r²SCAN run on SrTi2F11 in P-1 finished: elastic constant (C44) = 22.8 GPa, elastic constant (C55) = 22.1 GPa, elastic constant (C66) = 19.8 GPa, elastic constant (C14) = -6.6 GPa, elastic constant (C15) = 11.2 GPa, elastic constant (C16) = -0.6 GPa
r²SCAN run on LaPd2Bi in Pmmn finished: elastic constant (C11) = 118 GPa, elastic constant (C12) = 52.4 GPa, elastic constant (C13) = 61.2 GPa, elastic constant (C22) = 92.4 GPa, elastic constant (C23) = 53.7 GPa, elastic constant (C33) = 89.0 GPa